Crystal & Symmetry & Functional & Result & measured \\
\hline
AgBiS$_2$ & C2/m & DFT-r2SCAN & formation energy from the elements -0.32 eV atom⁻¹ & AgBiS2 (phase not stated): formation enthalpy = -118.6 kJ/mol (298 K, EMF) \\
TlCrS$_2$ & R3m & PBE with ACBN0's U's & average ACBN0 Hubbard U on the p orbitals of the most electronegative anion 3.5 eV & - \\